Computed values

crystal; space group; case; functional; remark; result
Zn6Se5S; No. 157; -; r²SCAN+D3(BJ); -; "mean clamped-ion dielectric constant 6.144; static refractive index n(0) averaged over directions 2.479; extraordinary minus ordinary refractive index 0.025"
MgZnSn2O6; No. 44; -; DFT-PBEsol; doubtful; "mean clamped-ion dielectric constant 3.695; static refractive index n(0) averaged over directions 1.922"
K2ThSnSe3S; No. 6; -; DFT-PBEsol; -; "mean clamped-ion dielectric constant 6.703; static refractive index n(0) averaged over directions 2.589"
MgHgSi2P4; No. 82; -; DFT-PBEsol; -; "mean clamped-ion dielectric constant 11.21; static refractive index n(0) averaged over directions 3.347"
Na3Ag2AuF6; No. 12; +0.8% biaxial strain parallel to (001); r²SCAN+D3(BJ)-ATM; -; "mean clamped-ion dielectric constant 3.175; static refractive index n(0) averaged over directions 1.782"
Na2AlGaSe4; No. 121; -; DFT (r2SCAN); -; "mean clamped-ion dielectric constant 5.375; static refractive index n(0) averaged over directions 2.318; extraordinary minus ordinary refractive index 0.262"
Y2NBr3; C2/m; -; DFT-PBEsol; -; "mean clamped-ion dielectric constant 4.322; static refractive index n(0) averaged over directions 2.079"
MgZnPt2O6; No. 146; -; DFT-PBEsol; doubtful; "mean clamped-ion dielectric constant 9.850; static refractive index n(0) averaged over directions 3.139"
B2PAs; No. 115; pressurized to 16 GPa; DFT (LDA); doubtful; "mean clamped-ion dielectric constant 9.425; static refractive index n(0) averaged over directions 3.070"
K3Cu3Sb2; No. 166; -; DFT-PBEsol; doubtful; "mean clamped-ion dielectric constant 8.889; static refractive index n(0) averaged over directions 2.981"
LiAgZnSiSe4; No. 82; -; DFT-PBEsol; doubtful; "mean clamped-ion dielectric constant 6.978; static refractive index n(0) averaged over directions 2.642"
MgCd4S2Se3; No. 44; -1.5% biaxial strain parallel to (001); DFT-PBEsol; doubtful; "mean clamped-ion dielectric constant 6.601; static refractive index n(0) averaged over directions 2.569"